Computed values

With r2SCAN+rVV10, we obtain for the Ru monomer on W(110) with a quarter of the first-layer atoms replaced by Zn (remark: not checked against measurements; the added element's arrangement is assumed) an E_d (hopping, easiest direction) of 1.497 eV.
With GGA-PBEsol, we obtain for the Mo monomer on Ru(0001) with a quarter of the first-layer atoms replaced by Ge (remark: not checked against measurements; the added element's arrangement is assumed) an E_d (hopping, easiest direction) of 0.609 eV and an exchange diffusion barrier with a surface atom of 1.047 eV.
With RPBE, we obtain for a single W adatom on one layer of pseudomorphic Pd on Mo(110) (remark: not checked against measurements; the adatom is metastable, as it's lower once it enters or rearranges the surface; the added element's arrangement is assumed) an E_d (hopping, easiest direction) of 0.856 eV and an exchange diffusion barrier with a surface atom of 0.357 eV.
With GGA-PBEsol, we obtain for the Cu monomer on Ta(110) with a quarter of the first-layer atoms replaced by Al (remark: not checked against measurements; the added element's arrangement is assumed) an E_d (hopping, easiest direction) of 0.508 eV.
Calculations on Au_1 on Pd(111) with r2SCAN+rVV10 (remark: this method missed its lab check on barriers; the slab's magnetism may be an artefact) yield an E_d (hopping, easiest direction) of 0.132 eV.
With r2SCAN+rVV10, we obtain for a single Ru adatom on Cu(111) under 3% of biaxial tension (remark: not checked against measurements) an E_d (hopping, easiest direction) of 0.028 eV.
With RPBE, we obtain for Co_1 on Rh(100) (remark: the same calculation in r2SCAN+rVV10 missed its lab check on barriers) an E_d (hopping, easiest direction) of 0.759 eV and an exchange diffusion barrier with a surface atom of 1.074 eV.
With r2SCAN+rVV10, we obtain for Si/AlN(10-10) (single adatom, bare surface) (remark: this method missed its lab check on barriers) an E_d (hopping, easiest direction) of 0.086 eV and an activation energy for adatom hopping in the second easiest direction of 1.965 eV.
With rev-vdW-DF2, we obtain for a single Ag adatom on the bare Ti termination of TiN(111) (remark: the same calculation in r2SCAN+rVV10 missed its lab check on barriers; the program warned about an electronic state) an E_d (hopping, easiest direction) of 0.082 eV.
Calculations on a single C adatom on bare MgO(100) with GGA-PBEsol (remark: the same calculation in r2SCAN+rVV10 missed its lab check on barriers; assumes that the spin changes freely along the path) yield an E_d (hopping, easiest direction) of 1.159 eV.
With r2SCAN+rVV10, we obtain for the Cu monomer on Co(0001) with a quarter of the first-layer atoms replaced by W (remark: not checked against measurements; the added element's arrangement is assumed) an E_d (hopping, easiest direction) of 0.275 eV.
Calculations on a single Ir adatom atop a coherently strained Pt monolayer on Ir(111) with RPBE (remark: not checked against measurements; functionals disagree on its spin; the added element's arrangement is assumed) yield an E_d (hopping, easiest direction) of 0.242 eV.
Calculations on a single Au atom adsorbed on graphene with r2SCAN+rVV10 (remark: this method missed its lab check on barriers) yield an E_d (hopping, easiest direction) of 0.028 eV.
With rev-vdW-DF2, we obtain for O/GaN(10-10) (single adatom, bare surface) (remark: the same calculation in r2SCAN+rVV10 missed its lab check on barriers; the program warned about an electronic state) an E_d (hopping, easiest direction) of 1.130 eV.
Calculations on Pt_1 on Ni(111) with RPBE (remark: the same calculation in r2SCAN+rVV10 missed its lab check on barriers) yield an E_d (hopping, easiest direction) of 0.083 eV.
With HSE06//r2SCAN+rVV10, we obtain for a single F adatom on bare Si(100), with buckled dimers (p(2×2)) (remark: the same calculation in r2SCAN+rVV10 missed its lab check on barriers; may depend on the cell and k-mesh) an E_d (hopping, easiest direction) of 2.021 eV.